Task: estimate the LDA on r²SCAN+rVV10 geometries result for a slab model of the orthorhombic Pca21 ZrO₂ (001) surface (free-standing, 2 cation layers) (polar axis c, 1×2 cell, with 1 × (O²⁻ added on the positive face and O²⁻ taken off on the negative face) per 53 Å² cell, faces named by its polarization as cut) (remark: not checked against measurements; the film left that phase as it relaxed, and what it became depends on the search; rough, as the bare film leaves this phase).
Answer: per-pair energy of adding charges to the surfaces of the bare film (negative means energetically favourable) 0.016 eV